Computed values

PbSnF₄ in #123
functional: DFT (r2SCAN)
ρ: 6.59 g/cm3
energy relative to the most stable decomposition products: 83 meV per atom
E_coh: 4.01 eV per atom
expt.: PbSnF4 (tetragonal, P4/nmm): density 6.57 g/cm³ (X-ray density)

Pd₃Be₂I in #139
functional: DFT (r2SCAN)
mean atomic volume: 17 Å3/atom